{"compound": "Zn3MnSe4", "space_group": "P-43m", "method": "DFT-r2SCAN", "mean Bader charge (Zn) [e]": 0.84, "mean Bader charge (Mn) [e]": 1.13, "mean Bader charge (Se) [e]": -0.91}
{"compound": "Cs5Am2S4ICl8", "space_group": "Immm", "method": "r2SCAN+rVV10 shifted to the HSE06 gap", "refractive index at 589 nm (along a)": 1.59, "refractive index at 589 nm (along b)": 1.98, "refractive index at 589 nm (along c)": 1.44}
{"compound": "La3Gd5O12", "space_group": "I212121", "method": "DFT-r2SCAN", "electrons per atom (filled shells, La 5d)": 1.2, "band centre from the valence band top (filled shells, La 5d) [eV]": -1.95, "electrons per atom (filled shells, La 4f)": 0.2, "band centre from the valence band top (filled shells, La 4f) [eV]": -0.95, "electrons per atom (filled shells, Gd 5d)": 1.2, "band centre from the valence band top (filled shells, Gd 5d) [eV]": -1.89}
{"compound": "YSbO4", "space_group": "C2/c", "method": "DFT-r2SCAN", "computed band gap [eV]": 3.06}
{"compound": "ZnGaSn2", "space_group": "P4/mmm", "method": "DFT-r2SCAN", "unscreened plasma energy of free electrons [eV]": 10.60, "least unscreened plasma energy over polarisations [eV]": 10.04, "lowest plasmon [eV]": 13.37, "plasmonic quality −ε1/ε2 at 633 nm": 2.3, "sunlight absorbed by an opaque piece [%]": 11, "daylight through a 10 nm film [%]": 10}
{"compound": "K4Y3USe8", "space_group": "R-3m", "method": "r2SCAN+rVV10", "sizes of spin moments (with spin-orbit coupling, U) [μB]": 2.54, "net spin moment (with spin-orbit coupling) [μB per formula unit]": 2.88}
{"compound": "RuMo2Te4", "space_group": "P-1", "method": "DFT-HSE06", "computed least direct gap [eV]": 0.44, "computed band gap with spin-orbit coupling [eV]": 0.20, "computed least direct gap with spin-orbit coupling [eV]": 0.25}
{"compound": "Ca2Ga2Si", "space_group": "C2/m", "method": "DFT-r2SCAN", "plasma frequency [eV]": 2.96, "rms Fermi velocity [×10⁵ m/s]": 5.93, "resistivity times mean free path [×10⁻¹⁶ Ω m²]": 34.5, "lowest plasma frequency [eV]": 1.30, "highest plasma frequency [eV]": 4.45, "resistivity times mean free path along best axis [×10⁻¹⁶ Ω m²]": 16.1}
{"compound": "C12H8Cu2N4S3", "space_group": "P2/c", "method": "r2SCAN+rVV10", "hole density of states mass [m_e]": 5.9, "effective density of valence states at 300 K [per cm³]": 3.6e+20, "distance to the next valence band [eV]": 0.00}
{"compound": "K2EuIO6", "space_group": "Fm-3m", "method": "DFT-r2SCAN", "quadrupole coupling size (I) [MHz]": 2.75, "highest NQR line (I) [MHz]": 0.826, "field gradient Vzz (O) [×10²¹ V/m²]": 14.3, "field gradient's asymmetry (O)": 0.04, "quadrupole coupling size (O) [MHz]": 8.88, "highest NQR line (O) [MHz]": 2.66}
{"compound": "La8Sb4AsTe3", "space_group": "R-3m", "system": "Mössbauer hyperfine parameters of 121Sb", "method": "r2SCAN+rVV10", "mean isomer shift against InSb [mm/s]": 1.16}
{"compound": "Ba2Mg12Pt7", "space_group": "P-6", "method": "DFT-r2SCAN", "bulk modulus [GPa]": 71}
{"compound": "Tl2ZnSnBr6", "space_group": "R-3", "method": "r2SCAN+rVV10", "distance to the next valence band [eV]": 0.98}
{"compound": "MoPd3", "space_group": "Pmmn", "method": "DFT-r2SCAN", "wavelength (dip in reflectance) [nm]": 700, "reflectance (dip in reflectance) [%]": 63}
{"compound": "PdSn3", "space_group": "Cmce", "method": "DFT-r2SCAN", "reflectance (450 nm) [%]": 70, "reflectance (550 nm) [%]": 70, "reflectance (633 nm) [%]": 70, "reflectance (650 nm) [%]": 70}
{"compound": "Ba2HfSe4", "space_group": "P21/m", "method": "r2SCAN+rVV10", "bulk over shear modulus": 2.83, "longitudinal sound speed [km/s]": 2.82, "transverse sound speed [km/s]": 1.38, "mean sound speed [km/s]": 1.55, "Debye temperature [K]": 144, "minimum lattice thermal conductivity [W/(m K)]": 0.30}
{"compound": "Fe2Ni6Cu", "space_group": "C2/m", "method": "DFT-r2SCAN", "states at the Fermi level [per eV per atom]": 0.69}
{"compound": "Cs2Ce2S5", "space_group": "Cmce", "method": "r2SCAN+rVV10", "volume [Å³/atom]": 27.8}
{"compound": "Tl2CeAcS4", "space_group": "P2/m", "method": "r2SCAN+rVV10", "electrons per atom (filled shells, Ac 6d)": 1.8, "electrons per atom (filled shells, Ac 5f)": 0.4, "band centre from the valence band top (filled shells, Ac 5f) [eV]": -3.01, "electrons per atom (filled shells, S 3p)": 4.6, "band centre from the valence band top (filled shells, S 3p) [eV]": -2.99}
{"compound": "KSnAsS5", "space_group": "Pbam", "method": "r2SCAN+rVV10", "energy of formation [eV/atom]": -0.61}
{"compound": "Ag5MgS4", "space_group": "Immm", "method": "DFT-r2SCAN", "remark": "elastically unstable", "elastic constant (C11) [GPa]": 86.4, "elastic constant (C12) [GPa]": 55.1, "elastic constant (C13) [GPa]": 42.5, "elastic constant (C22) [GPa]": 103, "elastic constant (C23) [GPa]": 56.4, "elastic constant (C33) [GPa]": 146}
{"compound": "Bi3Al5O12", "space_group": "Ia-3d", "method": "DFT-r2SCAN", "mean electron mass [m_e]": 2.30}
{"compound": "La4CoPd3", "space_group": "Pmm2", "method": "DFT-r2SCAN", "bulk modulus [GPa]": 62}
{"compound": "NiCr(PO4)2", "space_group": "P1", "method": "r2SCAN+U", "net moment [μB/atom]": 0.22}
{"compound": "BaYAgF6", "space_group": "P-31c", "method": "r2SCAN shifted to the HSE06 gap", "refractive index at long wavelengths": 1.47, "electronic permittivity": 2.16, "refractive index at 589 nm": 1.48, "birefringence at long wavelengths": 0.011, "birefringence at 589 nm": 0.012, "Abbe number": 78}
{"compound": "Ba2ZnAlF9", "space_group": "Pnma", "method": "DFT-HSE06", "computed band gap [eV]": 8.34}
{"compound": "Ag4Al5", "space_group": "C2/m", "method": "DFT-r2SCAN", "unscreened plasma energy of free electrons [eV]": 6.85, "least unscreened plasma energy over polarisations [eV]": 6.11, "lowest plasmon [eV]": 13.05, "plasmonic quality −ε1/ε2 at 633 nm": 1.4, "sunlight absorbed by an opaque piece [%]": 19, "daylight through a 10 nm film [%]": 22}
{"compound": "Ba4PdAu", "space_group": "P4/mmm", "method": "DFT-r2SCAN", "nearest neighbours (Ba–Pd) [Å]": 3.38, "nearest neighbours (Ba–Au) [Å]": 3.42}
{"compound": "SrNb2O4", "space_group": "Pbcm", "method": "r2SCAN + spin-orbit coupling", "valence spin splitting [meV]": 0.00, "valence spin splitting coefficient α [eV Å]": 0.00, "conduction spin splitting [meV]": 0.00, "conduction spin splitting coefficient α [eV Å]": 0.00}
{"compound": "tau-MnAl", "space_group": "P4/mmm", "method": "DFT-r2SCAN", "bulk modulus [GPa]": 97}
{"compound": "Fe5RuAl6", "space_group": "P2/m", "system": "Mössbauer hyperfine parameters of 99Ru", "method": "DFT-r2SCAN", "isomer shift against Ru metal (Ru) [mm/s]": -0.35, "quadrupole coupling (Ru) [mm/s]": -0.12, "field gradient Vzz (Ru) [×10²¹ V/m²]": -1.50, "field gradient's asymmetry (Ru)": 0.47}
{"compound": "HfRhCu4", "space_group": "F-43m", "method": "DFT-r2SCAN", "remark": "metallic, and in good metals electrons carry most of the heat", "bulk over shear modulus": 2.73, "longitudinal sound speed [km/s]": 4.95, "transverse sound speed [km/s]": 2.45, "mean sound speed [km/s]": 2.76, "Debye temperature [K]": 348, "minimum lattice thermal conductivity [W/(m K)]": 0.99}